Simulation summary

Within DFT-HSE06, the point defect Mn_Ti in tetragonal perovskite lead titanate is found to have a d_min(Mn–O), q = 0 of 1.72 angstrom, a Mn displacement from the ideal lattice site, charge state 0 of 0.15 angstrom, a d_min(Mn–O), q = -1 of 1.95 angstrom, a Mn displacement from the ideal lattice site, charge state -1 of 0.04 angstrom, a d_min(Mn–O), q = -2 of 2.01 angstrom and a Mn displacement from the ideal lattice site, charge state -2 of 0.17 angstrom.
Within DFT-HSE06, interstitial Mn in HfO2 [P42/nmc] (remark: this charge state isn't settled) is found to have a d_min(Mn–O), q = +7 of 1.80 angstrom, a d_min(Mn–O), q = +6 of 1.81 angstrom, a d_min(Mn–O), q = +4 of 1.84 angstrom, a d_min(Mn–O), q = +3 of 1.85 angstrom, a d_min(Mn–O), q = +2 of 2.08 angstrom and a d_min(Mn–O), q = +1 of 2.16 angstrom.